DFT results

According to rev-vdW-DF2, Nb4SeS11 (Pm) has a formation energy of -0.97 eV per atom. According to r2SCAN, rhombohedral ordered Sc0.875Al0.125N (R-3m) has a lattice constant a of 3.146 Å and a lattice constant c of 61.52 Å. At the HSE06 level, tetragonal Co3Ga4Mn (P4/mmm) shows a calculated band gap of 0.00 eV. At the r2SCAN+rVV10 level, a substitutional Nb impurity at the Ge site (6-fold site) in monoclinic CaGe2O5 (sublattice concentration 1/8) shows a net spin moment of the cell of 1 μB and a largest spin moment on one atom of 0.514 μB. At the PBEsol level, Ca6SeTe5 (C2/m) shows a lowest optical phonon at the zone centre (negative if imaginary) of 69.99 cm⁻¹. According to SevenNet-0 (machine-learned potential), rhombohedral Ru4Ti3W (R-3m) has a volume of 14.8 Å³ per atom. At the r2SCAN level, a substitutional Li impurity at the Al site in cubic AlSb (aluminum antimonide) (F-43m) (sublattice concentration 1/27) shows a lattice constant a of 6.178 Å, a mean distance from the doped site to its 4 nearest neighbours of 2.691 Å and a change in volume per atom of 0.033 %. At the TM level, a L12 AgCu3(111) slab (4.3 Å thick) shows a density of states within about 0.2 eV of the Fermi level of 0.299 states/eV per atom. At the r2SCAN level, a neutral Ta vacancy in cubic Ni3Ta (Pm-3n) (32-atom supercell, Ni-rich conditions) shows a formation energy of 3.46 eV. According to rMS-RPBEl, Mg substituting for In in InCrO2 (R-3m) (1 in 7) (remark: doubtful: it includes the strain energy of another functional's geometry) has a substitution energy of -0.98 eV. According to HSEsol, a sheet of monoclinic NiC4N2H8O4 (C2/m) (2L) has a magnetic moment of 0.11 μB per atom. According to LDA, a tetragonal AlIr4(100) slab (I4/m) (9.0 Å thick) has a calculated band gap of 0.00 eV. At the PBEsol level, an orthorhombic ordered Ga0.4Al0.6P0.6Sb0.4(100) slab (Imm2) (8.1 Å thick) shows a surface energy of 0.70 J/m². At the r2SCAN level, tetragonal Au5Ti3 (P4/mmm) shows a density of states within about 0.2 eV of the Fermi level of 0.594 states/eV per atom, a spin polarisation near the Fermi level of 23.71 % and a largest spin moment on one atom of 0.786 μB. According to optB88-vdW, a neutral Zr vacancy in tetragonal AgAl2Zr2 (P4/mbm) (40-atom cell, chemical potentials of the pure elements) (remark: doubtful: it includes the strain energy of another functional's geometry) has a formation energy of 2.73 eV. At the r2SCAN+D3(BJ) level, a sheet of Sn3S4Se2 (R3) (3 layers) (remark: doubtful) shows an electron affinity of 5.04 eV. At the r2SCAN level, tetragonal AgPt8 (I4/mmm) shows a density of states within about 0.4 eV of the Fermi level of 1.008 states/eV per atom. At the LDA level, an orthorhombic Ag2CaF8Ge(010) slab (Cmmm) (7.6 Å thick) shows an electron affinity of 4.69 eV. At the HSE06 level, a trigonal ordered Cs0.5Na0.5CdSb(11-20) slab (P-3m1) (12.1 Å thick) shows a calculated smallest direct gap of 1.012 eV. At the PBEsol+DMFT level, monoclinic AuNbS3 (P21/m) shows a largest lasting moment of a d shell in the paramagnet of 0.033 μB and a largest instantaneous moment of a d shell of 1.634 μB. According to HSE06, a monoclinic ordered Mg0.25Cd0.75S0.25Se0.75(010) slab (Cm) (4.2 Å thick) has a calculated band gap of 3.32 eV. At the r2SCAN+rVV10 level, a substitutional Pb impurity at the In site in rhombohedral CoF6In (R-3) (sublattice concentration 1/4) (remark: doubtful: the run may have ended in a false, metastable or unconverged electronic or spin state) shows a density of states within about 0.4 eV of the Fermi level of 0.228 states/eV per atom and a spin polarisation near the Fermi level of -100 %. At the PET-MAD-S 1.6 (machine-learned potential) level, a FeB-type lanthanum monosilicide(001) slab (6.0 Å thick) shows a surface energy of 1.22 J/m². At the r2SCAN level, a substitutional Co impurity at the Mn site (site 4 of 4) in trigonal HfMn8Ta3 (P3m1) (with 4.17% cobalt) (remark: doubtful: the cells may be in different spin or electronic states, so their differences needn't come from the stated change) shows a lattice constant a of 4.963 Å, a lattice constant c of 7.927 Å, a mean distance from the doped site to its 6 nearest neighbours of 2.438 Å and a change in volume per atom of -1.240 %. At the HSE06 level, monoclinic CdCu2SSiTe3 (Pc) shows a density of 5.484 g/cm³, a mean distance to the nearest neighbour of 2.399 Å, a lattice constant a of 6.899 Å, a lattice constant b of 7.166 Å, a lattice constant c of 10.76 Å and a β of the conventional cell of 129.0 °. According to SevenNet-0 (machine-learned potential), a substitutional Se impurity at the Br site in a sheet of ordered ScOCl0.5Br0.5 (sublattice concentration 1/4) has a substitution energy of 1.94 eV. According to HSE06, Ga substituting for Al (site 1 of 6) in RhCu3Al6 (P3m1) (1 in 18) has a density of states within about 0.4 eV of the Fermi level of 0.157 states/eV per atom. According to PET-OMAD-S (machine-learned potential), a hexagonal CsS2Sc(11-20) slab (P63/mmc) (5.7 Å thick) has a surface energy of 0.53 J/m². At the GW (G0W0@PBEsol) level, chalcopyrite ZnGeP2 (I-42d) shows a calculated widest gap near the Fermi level of 1.728 eV and a calculated gap between filled and empty levels of 1.728 eV. In the lab, it shows a band gap of 2.2 eV (chalcopyrite, 298 K). At the r2SCAN level, HfTaW2Si2 (Fmm2) shows a volume of 15.6 Å³ per atom. At the HSE06 level, a hexagonal Ga2Gd(11-20) slab (P6/mmm) (8.4 Å thick) shows a calculated band gap of 0.00 eV. At the HSEsol+SOC level, the (001) surface of HfTiSi (P4/nmm) (14.5 Å film) shows a work function of 3.42 eV.